Computed values

crystal & space group & system & functional & remark & yttrium 3d core-electron binding energy minus its value at the same site in the defect-free lattice [eV] & Y 3d core-level binding energy shift relative to the average over Y sites in the perfect crystal [eV] & Y 3d initial-state CLS vs. the equivalent site in defect-free bulk [eV] & final-state relaxation contribution to the Y 3d BE shift from the perfect-lattice value at the same site [eV] \\
\hline
cubic Y2O3 & Ia-3 & interstitial H, charge +1, atom: Y with 6 O at 2.22 to 2.36 Å and 1 H at 2.32 Å, 2.3 Å from the defect & r2SCAN ΔSCF & such values missed their lab check, which had only other elements & 0.31 & 0.29 & 0.32 & -0.01 \\